Q: What does r2SCAN+rVV10 give for a free-standing (111) film of 3 cation layers cut from monoclinic (P21/c) Hf0.5Zr0.5O2 (Hf and Zr in alternate planes, with 4 H2O taken up on each face per 49 Å² cell) (remark: not checked against measurements; sensitive to the arrangement of H)?
A: The ⟨d<sub>bond</sub>⟩ in cation layer 1 from the higher-E<sub>vac</sub> face is 2.135 angstrom, the ⟨d<sub>bond</sub>⟩ in cation layer 2 from the higher-E<sub>vac</sub> face is 2.129 angstrom and the ⟨d<sub>bond</sub>⟩ in cation layer 3 from the higher-E<sub>vac</sub> face is 2.135 angstrom.

Q: What does PBEsol + Landauer transport give for the Σ59 (553)[1-10] symmetric tilt grain boundary in rock-salt ZrN (remark: the same calculation in r2SCAN missed its lab check on pure metals' clean boundaries)?
A: The resistance-area product is 1.72 fΩ m², the ⟨R⟩, average electron reflection probability is 66.7 % and the area-normalised Landauer conductance, G/A is 0.3870 ×10¹⁵ S/m².

Task: estimate the DD-PBE0 on HSE06 geometries result for B on Si's site next to interstitial H in 4H-SiC (P63mc) (4H polytype, charge -1, spin 1/2, on the hexagonal site of Si, about C3v symmetry, nucleus: Si with 4 C at 1.87 to 1.91 Å, 2.55 Å from the atom with the most spin, mean of 3 alike) (remark: the isotropic part lacks core polarization).
Answer: isotropic hyperfine constant a(²⁹Si) -26.6 MHz and ²⁹Si dipolar hyperfine coupling T (A∥ = a<sub>iso</sub> + 2T) -1.90 MHz

Task: estimate the HSE06 on r2SCAN geometries result for an O atom (bonded to 2 In, 1 Ga and 1 Zn; 3.39 Å from the defect) at an O vacancy holding two H (charge 0; as two H on metals; the missing O was bonded to 2 In, 1 Ga and 1 Zn; nearest metals Ga at 1.8 Å, In at 2.2 Å, In at 2.3 Å, Zn at 2.3 Å and In at 3.6 Å) in amorphous InGaZnO4 (cooled at 270 K/ps) (remark: such values missed their lab check; a learned potential made the glass).
Answer: ¹⁷O C_Q 0.82 MHz

Q: What does transition-state theory on HSE06-D3(BJ)//r2SCAN+rVV10 give for the reaction Si-H* + BuPO3H2 → Si-O2P(OH)Bu* + H2 (BuPO3H2 = butylphosphonic acid) on Si(100)-(2×1), with one H on each dimer atom (1.18 nm² cell, gas at 10 Pa) (remark: not checked against measurements)?
A: The log10(k<sub>des</sub>/s⁻¹) of the gaseous product at 250 °C is 12.4.

Q: What does r2SCAN+rVV10 give for the etch step *MoF4 + *F → MoF5(g) (the Mo is an adatom, and takes F from the terrace) on Mo(110) at a terrace loading of 0.9 F/nm² (in-plane supercell area: 1.12 nm2) (remark: not checked against measurements; the open-shell product is less sure)?
A: The ΔE<sub>rxn</sub> including desorption of the products is 5.19 eV, the desorption energy (E<sub>des</sub>) of the gas-phase product is 4.23 eV and the E<sub>des</sub> of the product from its lowest-energy adsorbed state found is 4.52 eV.

Task: estimate the optB88-vdW//rev-vdW-DF2 result for CH<sub>2</sub>* + O* -> CH* + OH* on Ni (111) (remark: the same calculation in rev-vdW-DF2 missed its lab check).
Answer: E<sub>TS</sub> − E<sub>IS</sub>, with the reactants adsorbed separately as the initial state 1.22 eV

Q: What does r²SCAN give for B3 (zinc blende) Al<sub>0.67</sub>Sc<sub>0.33</sub>N containing 18.8 at.% substitutional Ca (cation-site basis) and 6.25% compensating V_N (N-site basis) (stress-free, Al<sub>23</sub>Sc<sub>16</sub>Ca<sub>9</sub>N<sub>45</sub> SQS supercell, one configuration) (remark: the same calculation in HSE06 missed its lab check)?
A: The calculated VBM–CBM gap (counting any defect levels) is 1.39 eV.